Computed values

formula & symmetry & functional & remark & result \\
\hline
beta-zirconium nitride bromide & - & G₀W₀@r2SCAN, before the exciton & - & theoretical Eg (G0W0, no excitonic correction) 2.58 eV \\
NaNi3O6 & Cm & r2SCAN & the magnetic order is undecided & net spin moment 0.10 μB per atom \\
Rb3Na2Gd5O10 & P-1 & r2SCAN & the magnetic order is undecided & net spin moment 0.35 μB per atom \\
TlRa2Br5 & I4/mcm & r2SCAN+rVV10 & - & net spin moment 0.00 μB per atom \\
NaMn2CuP2 & P4/nmm & r2SCAN & - & ρ_calc 4.31 g cm⁻³; signed distance to the hull of all other phases (positive above) 15 meV atom⁻¹; cohesive energy of the solid 3.56 eV/atom \\
CsCdSbTe2S & Cmc21 & r2SCAN & - & net spin moment 0.00 μB per atom \\
MnZnGe & P4/nmm & r2SCAN & - & formation energy per atom -0.07 eV/atom \\
cesium nitrite & P3_121 & r2SCAN+rVV10 & - & elastic shear modulus 5 GPa; tensile modulus 13 GPa \\